Simulation summary

Q: What does ωB97X-D3(BJ) give for gaseous CuCl⁻ (doublet, anion of: copper monochloride)?
A: The Cu–Cl distance is 2.215 angstrom.

Task: estimate the ωB97X-D3(BJ) result for the gas-phase insertion CuCl + SiF2 → Cu(SiClF2).
Answer: distance in the product between the formerly bonded Cu and Cl atoms 3.59 angstrom, Mayer's bond order for the ruptured copper-chlorine bond in the reaction product 0.04, r(Cu–Si) for the bond formed in the product 2.24 angstrom, Mayer bond order of the product's new copper–silicon bond 1.05, r(Si–Cl) for the bond formed in the product 2.06 angstrom and Mayer bond order of the product's new silicon–chlorine bond 1.14

Task: estimate the ωB97X-D3(BJ) result for the transition state of the gas-phase abstraction CuCl + CH3 → Cu + CH3Cl (on the doublet potential energy surface).
Answer: d(Cu–Cl) of the breaking bond 2.19 angstrom, Mayer bond order of the breaking Cu–Cl bond 0.73, incipient C–Cl bond distance 2.21 angstrom and BO_Mayer(C–Cl) of the forming bond 0.41

Q: What does ωB97X-D3(BJ) give for the gas-phase ligand exchange Cu(iPr-amd) + AlCl3 → CuCl + Al(iPr-amd)Cl2 (iPr-amd: N,N'-diisopropylacetamidinate)?
A: The newly formed Cu–Cl bond distance in product 1 is 2.08 angstrom, the MBO of the newly formed Cu–Cl bond in product 1 is 0.94, the Hirshfeld charge q(Cu) in the first product is 0.42 e, the distance between the newly bonded Al and N atoms in the second product is 1.89 angstrom, the Mayer bond order between the newly bonded Al and N atoms in the second product is 1.50 and the Hirshfeld atomic charge of Al in the second reaction product is 0.44 e.